First-principles data

Q: What does HSE06 give for CaBi in P63/mmc (remark: doubtful: it includes the strain energy of another functional's geometry)?
A: The formation energy is -0.87 eV/atom.

Task: estimate the MACE-MPA-0 (machine-learned potential) result for Mg2Cd3ZnTe6 in Cm.
Answer: formation energy -0.62 eV/atom

Task: estimate the HSE06 result for CaB2C2 in I4/mcm.
Answer: formation energy -0.38 eV/atom

Task: estimate the LDA result for In3GaSbAs3 in Pm.
Answer: formation energy -0.11 eV/atom

Task: estimate the PBEsol result for YScO3 in R-3.
Answer: formation energy -3.59 eV/atom

Task: estimate the HSE06 result for CaMgPt2Al in I-4m2 (remark: doubtful: it includes the strain energy of another functional's geometry).
Answer: formation energy -0.98 eV/atom

Task: estimate the MACE-MPA-0 (machine-learned potential) result for ScSnO2 in R-3m.
Answer: formation energy -2.57 eV/atom

Q: What does r2SCAN+D3(BJ) give for Sc3Pd2Cu in P4/mmm?
A: The formation energy is -0.72 eV/atom.

Q: What does SevenNet-l3i5 (machine-learned potential) give for ordered Ta0.8Nb0.2C in I4/m?
A: The formation energy is -0.61 eV/atom.

Q: What does PBEsol give for TiCrP in P-62m?
A: The formation energy is -1.06 eV/atom.

Task: estimate the r2SCAN+SOC result for Hf2MoRu in P4/mmm (remark: doubtful: it includes the strain energy of another functional's geometry).
Answer: formation energy -0.42 eV/atom

Task: estimate the HSE06 result for Sn3SiSe6O2 in C222 (remark: doubtful: it includes the strain energy of another functional's geometry).
Answer: formation energy -0.41 eV/atom

Q: What does PBEsol give for DyRh2Si2 in I4/mmm?
A: The formation energy is -1.16 eV/atom.

Task: estimate the MS1 result for NbPtAu in Cmcm (remark: doubtful: it includes the strain energy of another functional's geometry).
Answer: formation energy -0.54 eV/atom

Q: What does LDA give for Li2TaO3 in C2/m?
A: The formation energy is -2.79 eV/atom.

Task: estimate the r2SCAN+SOC result for In5Al in Cmmm.
Answer: formation energy 0.09 eV/atom